InGaZnO4 (amorphous, low density, 4.75 g/cm³), Zn atom (bonded to 3 O; to 4 O without the defect; 2.56 Å from the defect) at an O vacancy holding one H (charge +1; as H on metal; the missing O was bonded to 1 Ga and 3 Zn; nearest metals Ga at 1.7 Å, Zn at 2.0 Å, Zn at 2.3 Å, Zn at 2.6 Å and Ga at 3.8 Å)
functional: LAK on r2SCAN geometries
remark: such values missed their lab check; a learned potential made the glass
quadrupole coupling C_Q of ⁶⁷Zn: 58.6 MHz